First-principles data

1. SiH2F on the Si/Ti-terminated (0001) surface of Ti5Si3: optB88-vdW//rev-vdW-DF2 (remark: the same calculation in rev-vdW-DF2 missed its lab check; the program warned about an electronic state) reaction energy to form it from the gases HF, SiH4 and H2 -3.19 eV
2. one nitrogen atom incorporated on the nickel sublattice of NiAl at 0.2 Å below the Al/Ni-terminated (110) face, N relaxes off the site: RPBE on rescaled rev-vdW-DF2 geometries (remark: the same calculation in rev-vdW-DF2 missed its lab check on pure metals) E_f(N_Ni) vs. NH3(g) − 3/2 H2(g) and FM solid Ni 1.82 eV, segregation energy relative to the equivalent site 4.2 Å below the surface (negative if this site is favored) -0.84 eV
3. YCoC2 [Amm2], r2SCAN structure, axes a < b < c: r²SCAN + SOC ballistic conductance per unit area across the (001) plane 0.219 ×10¹⁵ S/m², ballistic conductance per unit area across the (100) plane 0.312 ×10¹⁵ S/m², ballistic conductance per unit area across the (010) plane 0.228 ×10¹⁵ S/m², ballistic conductance per unit area across the (110) plane 0.287 ×10¹⁵ S/m², ballistic conductance per unit area across the (101) plane 0.297 ×10¹⁵ S/m², ballistic conductance per unit area across the (011) plane 0.253 ×10¹⁵ S/m²
4. the gas-phase ligand exchange TiCl4 + Zn(C2H5)2 → Ti(C2H5)Cl3 + Zn(C2H5)Cl: PW6B95-D3(BJ)//ωB97X-D3(BJ) (remark: not checked against measurements) ΔrH(298 K) -21.8 kJ mol⁻¹
5. θ-TaN(0001), with a full layer of NH in the places of the next N, reaction N-H* + HfCl4 → N-HfCl3* + HCl (first ligand exchange), 0.89 nm² cell: r²SCAN+rVV10 (remark: not checked against measurements; its electronic state is in doubt) adsorption energy before reaction, E(adsorbed) − E(separated) -1.57 eV, energy of reaction from isolated reactants to adsorbed products, before any product desorbs -1.66 eV, desorption energy of the volatile product 0.47 eV
6. glassy HfSiO4, one triplet O2 molecule, at one cell's bottleneck, in a ring of 3 Hf, 4 Si and 7 O atoms, centred 1.88 Å from the nearest atom of the undisturbed glass, closest contact O to O 2.37 Å: r²SCAN on r²SCAN+rVV10 geometries (remark: not checked against measurements; a learned potential made the glass; bonds of the glass change; the search can miss sites where the gas takes an electron or reacts; the energy may include a settling of the glass) overall permeation barrier along the optimal minimum-energy path (MEP) through the glass, referenced to the isolated gas species 1.72 eV, diffusion barrier (highest point on the lowest-barrier path through the glass, relative to the lowest-energy site) 1.60 eV
7. gas-phase dissociative electron attachment e⁻ + Si(vinyl)4 → Si(vinyl)3⁻ + C2H3: PBE0-D3(BJ)//ωB97X-D3(BJ) (remark: not checked against measurements) thermochemical threshold at 0 K 2.70 eV
8. the reaction SiO* → O* + Si* on Ru(10-15): harmonic transition-state theory on optB88-vdW//rev-vdW-DF2 (remark: the same calculation in rev-vdW-DF2 missed its lab check on barriers; the saddle has no imaginary mode on a rigid slab) base-10 logarithm of the forward reaction rate constant in s⁻¹ at 200 °C 1.3, base-10 logarithm of the forward reaction rate constant in s⁻¹ at 300 °C 3.3, base-10 logarithm of the forward reaction rate constant in s⁻¹ at 400 °C 4.7, log10 of the reverse rate constant in s⁻¹ at 300 °C, per site at unit coverages 1.7, log10 of the reactive sticking coefficient at 300 °C 0.0